Compound, Theory, Remark, Singlet transition-state energy without ZPE relative to the free reactants [kJ mol⁻¹]
the gas-phase silylation TaCl5 + Si2H6 → Ta(SiH3)Cl4 + SiH3Cl, PW6B95-D3(BJ) on a saddle from the learned potential OrbMol-v2, not checked against measurements; DFT didn't confirm this saddle, 109.8